First-principles data

hybrid DFT (HSE06) predicts that an As vacancy near the interface of pseudomorphic Al0.25Ga0.75As on GaAs(001) (2.1 Å into the Al0.25Ga0.75As from interface 1, at a site bonded to 1 Al + 3 Ga) (remark: one site in one model) has a net spin moment (charge state +1) of 0.00 μB and a shortest distance across the vacancy, Al-Ga (charge state +1) of 3.00 Å.

RPBE-D3(0) on r2SCAN+rVV10 geometries gives one N atom on suspended single-layer 1H-MoS2 with one upper-face S replaced by O (where it lands from above) a net spin moment of 1 μB.

HSE06-D3(BJ) on r2SCAN+rVV10 geometries predicts that one F atom on free-standing graphene with a divacancy whose 4 rim atoms each carry one H (where it lands) has a net spin moment of 1 μB.

hybrid DFT (HSE06) predicts that interstitial O near the interface of amorphous SiO2 on amorphous InGaZnO4 (model 2) (6.3 Å into the amorphous InGaZnO4 from interface 2, bonded to 1 Ga + 1 In + 1 Zn at charge +2, bonded to 1 Ga + 1 In + 1 Zn at charge -2) (remark: one site in one model; the defect moves or rebonds away from this site; its depth differs with its charge) has a net spin moment (charge state -2) of 0.00 μB, a length of the O atom's shortest bond, to Ga (charge state -2) of 1.851 Å and an intrinsic atomic orbital (IAO) charge of the O atom (charge state -2) of -0.96 e.

hybrid DFT (HSE06) predicts that an extra oxygen atom in an interstitial position near the SiO2/SiC(1-100) boundary (4H polytype) (0.1 Å into the amorphous SiO2 from interface 2, bonded to 3 Si at charge +2, bonded to 2 Si at charge -2) (remark: one site in one model) has a net spin moment (charge state 0) of 0.00 μB, a length of the O atom's shortest bond, to C (charge state 0) of 1.365 Å and an intrinsic atomic orbital (IAO) charge of the O atom (charge state 0) of -0.64 e.

hybrid DFT (HSE06) predicts that an O vacancy with added H near the interface of amorphous Al2O3 on amorphous SiO2 (2.1 Å into the amorphous Al2O3 from interface 1) (remark: one site in one model; the passivant doesn't stay bonded at the defect; its depth differs with its charge) has a net spin moment (charge state +2) of 1 μB, a length of the H atom's shortest bond, to O (charge state +2) of 0.975 Å, an intrinsic atomic orbital (IAO) charge of the H atom (charge state +2) of 0.40 e and a largest Hirshfeld spin of one atom, on Al (charge state +2) of 0.27 μB.

HSE06+D3(BJ) gives the F-decorated V_S near the interface between amorphous Al2O3 and monolayer MoS2 (1.5 Å into the monolayer MoS2 from interface 1) (remark: one site in one model) a net spin moment (charge state +1) of 0.00 μB, a length of the F atom's shortest bond, to Mo (charge state +1) of 2.191 Å and an intrinsic atomic orbital (IAO) charge of the F atom (charge state +1) of -0.49 e.

hybrid DFT (HSE06) gives a Si vacancy with added 2 H near the interface of Si2N2O on Si(001) (3.5 Å into the Si from interface 1) (remark: one site in one model; a broken-symmetry spin state) a net spin moment (charge state +1) of 1 μB and a largest Hirshfeld spin of one atom, on Si (charge state +1) of 0.52 μB.

hybrid DFT (HSE06) gives O-vacancy defect near the interface between GeO2 and Ge(110) (0.6 Å into the amorphous GeO2 from interface 1, at a site bonded to 2 Ge) (remark: one site in one model) a net spin moment (charge state 0) of 0.00 μB and a shortest distance across the vacancy, Ge-Ge (charge state 0) of 2.49 Å.

hybrid DFT (HSE06) gives an O vacancy with added H and Cl near the interface of SiO2 on Si0.75Ge0.25(001) strained to Si (0.3 Å into the Si0.75Ge0.25 from interface 1) (remark: one site in one model) a net spin moment (charge state 0) of 0.00 μB.

hybrid DFT (HSE06) gives interstitial H near the interface of HfO2 on Ge(001) (2.3 Å into the Ge from interface 2, the lower (001) face of Ge against HfO2, bonded to 2 Ge at charge +1, bonded to 1 Ge at charge -1) (remark: one site in one model) a net spin moment (charge state +1) of 0.00 μB, a length of the H atom's shortest bond, to Ge (charge state +1) of 1.642 Å and an intrinsic atomic orbital (IAO) charge of the H atom (charge state +1) of -0.09 e.

hybrid DFT (HSE06) predicts that an N vacancy with added Cl near the interface of Si3N4 on the polar faces of Al0.25Ga0.75N (1.2 Å into the amorphous Si3N4 from interface 1, the metal face, (0001), of Al0.25Ga0.75N against Si3N4) (remark: one site in one model) has a net spin moment (charge state +2) of 0.00 μB, a length of the Cl atom's shortest bond, to Si (charge state +2) of 2.261 Å and an intrinsic atomic orbital (IAO) charge of the Cl atom (charge state +2) of -0.04 e.

hybrid DFT (HSE06) gives an adatom of Cl on free-standing monolayer ZrNCl (β) (remark: such sites, shapes and spins missed their lab check) a net spin moment (charge 0) of 1 μB and a net spin moment (charge -1) of 0.0 μB.

hybrid DFT (HSE06) gives nitrogen vacancy near the interface of (0001)-oriented Al0.25Ga0.75N with Al2O3 (3.5 Å into the Al0.25Ga0.75N from interface 2, the N face, (000-1), of Al0.25Ga0.75N against Al2O3, at a site bonded to 4 Ga) (remark: one site in one model) a net spin moment (charge state +2) of 1 μB, a shortest distance across the vacancy, Ga-Ga (charge state +2) of 3.42 Å and a largest Hirshfeld spin of one atom, on Ga (charge state +2) of 0.18 μB.

hybrid DFT (HSE06) gives near-interfacial V_O defect with one S atom added, a-HfO2 on a-In2O3 (0.0 Å into the amorphous HfO2 from interface 1) (remark: one site in one model; its depth differs with its charge) a net spin moment (charge state +3) of 1 μB, a length of the S atom's shortest bond, to O (charge state +3) of 1.612 Å, an intrinsic atomic orbital (IAO) charge of the S atom (charge state +3) of 0.44 e and a largest Hirshfeld spin of one atom, on O (charge state +3) of 0.40 μB.

hybrid DFT (HSE06) predicts that near-interfacial V_O defect with one N atom added, a-HfO2 on a-SiO2 (2.7 Å into the amorphous HfO2 from interface 1) (remark: one site in one model) has a net spin moment (charge state +3) of 0.00 μB, a length of the N atom's shortest bond, to O (charge state +3) of 1.416 Å and an intrinsic atomic orbital (IAO) charge of the N atom (charge state +3) of -0.20 e.

hybrid DFT (HSE06) predicts that arsenic vacancy near the interface of (110)-oriented In0.5Ga0.5As with Al2O3 (0.6 Å into the In0.5Ga0.5As from interface 1, the upper (110) face of In0.5Ga0.5As against Al2O3, at a site bonded to 1 Al + 2 Ga + 1 In) (remark: one site in one model) has a net spin moment (charge state +2) of 1 μB, a shortest distance across the vacancy, Ga-In (charge state +2) of 3.69 Å and a largest Hirshfeld spin of one atom, on In (charge state +2) of 0.40 μB.

hybrid DFT (HSE06) predicts that an O vacancy near an interface of the Al2O3/SiO2/Si(001) stack (2.2 Å into the amorphous SiO2 from interface 3, the second interface of SiO2 with Al2O3, at a site bonded to 1 Al + 1 Si) (remark: one site in one model) has a net spin moment (charge state +1) of 1 μB, a shortest distance across the vacancy, Si-Al (charge state +1) of 3.40 Å and a largest Hirshfeld spin of one atom, on Si (charge state +1) of 0.51 μB.

hybrid DFT (HSE06) gives a Ga vacancy near the interface of SiO2 on polar GaN (3.3 Å into the GaN from interface 1, the Ga face, (0001), of GaN against SiO2, at a site bonded to 4 N) (remark: one site in one model) a net spin moment (charge state 0) of 3 μB, a shortest distance across the vacancy, N-N (charge state 0) of 3.44 Å and a largest Hirshfeld spin of one atom, on N (charge state 0) of 0.80 μB.

hybrid DFT (HSE06) predicts that oxygen interstitial close to the amorphous Al2O3/amorphous InGaZnO4 interface (0.5 Å into the amorphous InGaZnO4 from interface 2, bonded to 1 O + 1 Zn at charge +2, bonded to 1 Al + 2 In + 1 Zn at charge -2) (remark: one site in one model) has a net spin moment (charge state 0) of 0.00 μB, a length of the O atom's shortest bond, to O (charge state 0) of 1.456 Å and an intrinsic atomic orbital (IAO) charge of the O atom (charge state 0) of -0.43 e.

r2SCAN+rVV10 gives one N atom on free-standing monolayer h-BN with a four-atom hole (one N and its three neighbours) whose 6 rim atoms each carry one H (where it lands) (remark: bonds of the sheet break open) a net spin moment of 1 μB.

rev-vdW-DF2 on r2SCAN+rVV10 geometries gives a single fluorine atom on a suspended single-layer 1H-WS2 membrane with one sulfur atom missing from its upper side (where it lands from below) a net spin moment of 1 μB.

hybrid DFT (HSE06) gives a (V_N + 2H) defect near the interface of Si3N4 on the polar surfaces of GaN (1.5 Å into the amorphous Si3N4 from interface 1, the Ga face, (0001), of GaN against Si3N4) (remark: one site in one model; the passivant doesn't stay bonded at the defect; the defect moves or rebonds away from this site) a net spin moment (charge state +3) of 0.00 μB.

hybrid DFT (HSE06) gives N-on-O substitutional defect near the amorphous HfO2/amorphous InGa3Zn2O8 heterointerface (1.1 Å into the amorphous HfO2 from interface 1, at a site bonded to 3 Hf) (remark: one site in one model) a net spin moment (charge state +5) of 0.00 μB, a length of the N atom's shortest bond, to O (charge state +5) of 1.201 Å and an intrinsic atomic orbital (IAO) charge of the N atom (charge state +5) of 0.37 e.

hybrid DFT (HSE06) gives interstitial H near the interface of orthorhombic Hf0.5Zr0.5O2(100) on amorphous Al2O3 (1.4 Å into the amorphous Al2O3 from interface 1, bonded to 1 O at charge +1, bonded to 1 Hf + 1 Zr at charge -1) (remark: one site in one model; its depth differs with its charge) a net spin moment (charge state -1) of 0.00 μB, a length of the H atom's shortest bond, to Hf (charge state -1) of 1.935 Å and an intrinsic atomic orbital (IAO) charge of the H atom (charge state -1) of -0.26 e.

HSE06-D3(BJ) on r2SCAN+rVV10 geometries gives single P atom on free-standing h-BN (monolayer), four-atom vacancy of one N and its three neighbours, 6 rim atoms → O (at the transition state for passing through) a net spin moment of 3 μB and a computed gap between the filled and empty levels at Γ (in a periodic sheet of 68 atoms) of 2.07 eV.

hybrid DFT (HSE06) gives defect complex V_O + 2 F near the heterointerface of an amorphous La2O3 film on amorphous HfO2 (0.5 Å into the amorphous HfO2 from interface 1) (remark: one site in one model; its depth differs with its charge) a net spin moment (charge state +1) of 1 μB and a largest Hirshfeld spin of one atom, on O (charge state +1) of 0.66 μB.

r2SCAN+rVV10 predicts that a single NO molecule on freestanding graphene with a pore formed by removing one six-carbon ring and substituting N for the 6 edge atoms (in its physisorption well) (remark: the spin state depends on the k-mesh) has a net spin moment of 0.64 μB.

HSE06+D3(BJ) predicts that S_O near the a-HfO2/monolayer MoS2 interface (1.4 Å into the amorphous HfO2 from interface 2, at a site bonded to 3 Hf) (remark: one site in one model) has a net spin moment (charge state +3) of 1 μB, a length of the S atom's shortest bond, to O (charge state +3) of 1.560 Å, an intrinsic atomic orbital (IAO) charge of the S atom (charge state +3) of 0.39 e and a largest Hirshfeld spin of one atom, on S (charge state +3) of 0.50 μB.

hybrid DFT (HSE06) gives an O vacancy near the interface of HfO2/SiO2 on Si(001) (model 2) (1.6 Å into the amorphous SiO2 from interface 3, the second interface of SiO2 with HfO2, at a site bonded to 1 Hf + 2 Si) (remark: one site in one model) a net spin moment (charge state +1) of 1 μB, a shortest distance across the vacancy, Si-Si (charge state +1) of 3.27 Å and a largest Hirshfeld spin of one atom, on Si (charge state +1) of 0.67 μB.

hybrid DFT (HSE06) predicts that interstitial C near the interface of amorphous HfO2 on amorphous InGaZn4O7 (0.4 Å into the amorphous HfO2 from interface 2, bonded to 3 O at charge +4, bonded to 2 O + 1 Zn at charge +2) (remark: one site in one model; its depth differs with its charge) has a net spin moment (charge state +4) of 0.00 μB, a length of the C atom's shortest bond, to O (charge state +4) of 1.232 Å and an intrinsic atomic orbital (IAO) charge of the C atom (charge state +4) of 0.75 e.

hybrid DFT (HSE06) predicts that an O vacancy near the nitrided SiO2/Si(001) interface (1.1 Å into the amorphous SiO2 from interface 1, at a site bonded to 2 Si) (remark: one site in one model) has a net spin moment (charge state +1) of 1 μB, a shortest distance across the vacancy, Si-Si (charge state +1) of 4.48 Å and a largest Hirshfeld spin of one atom, on Si (charge state +1) of 0.64 μB.